First-principles data

When Sc₃AsO₇ in C222₁ is calculated with r2SCAN shifted to the HSE06 gap, the onset of direct absorption at 1 per μm is 5.62 eV, the theoretical onset above band gap is 0.56 eV, the onset of direct absorption at 10 per μm is 6.13 eV, the direct absorption at 589 nm is 0.00 per μm and the efficiency of an ideal solar cell 0.5 μm thick by direct absorption is 0.0 %.